With r2SCAN, we obtain for Li2Mn2GeAs (001) in P4mm a surface energy of 0.4 J m⁻².
Calculations on Cu2SiTe3 (100) in P42/mnm with r2SCAN yield a surface energy of 0.2 J m⁻².
With r2SCAN, we obtain for Zn2In (11-23) in P63/mmc a surface energy of 0.6 J m⁻².
With r2SCAN, we obtain for WBe2 (110) in I4/mmm a surface energy of 2.4 J m⁻².
With r2SCAN, we obtain for the (102) surface of Ag2GaAlTe4 in I-42m a surface energy of 0.3 J m⁻².
With r2SCAN+rVV10, we obtain for TlSn2Br5 (100) in P21/c a surface energy of 0.3 J m⁻².
With r2SCAN, we obtain for the (01-12) surface of AlGe2Si2As in P3m1 (remark: may be polar) a surface energy of 1.2 J m⁻².
With r2SCAN, we obtain for InAl2F7 (100) in Pmc21 (remark: may be polar) a surface energy of 1.9 J m⁻².
Calculations on Mn2AlB2 MAB phase (151) with PBEsol yield a surface energy of 2.8 J m⁻².
With r2SCAN, we obtain for AgIr3O8 (310) in Cmmm a surface energy of 1.2 J m⁻².
With r2SCAN, we obtain for the (112) surface of Sr3Ta2O8 in I41/a (remark: perhaps lowered by a distortion) a surface energy of 0.8 J m⁻².
With r2SCAN, we obtain for the (101) surface of BaZnF4 in P21/c a surface energy of 0.5 J m⁻².
With r2SCAN, we obtain for Ti3AlN (130) in Cmcm a surface energy of 2.1 J m⁻².
With r2SCAN, we obtain for ScMo2B4P (10-12) in P-6m2 a surface energy of 2.3 J m⁻².
Calculations on ScTiN2 (100) in Fd-3m with r2SCAN yield a surface energy of 1.4 J m⁻².
Calculations on Sc2TcBe (110) in Fm-3m with r2SCAN yield a surface energy of 1.4 J m⁻².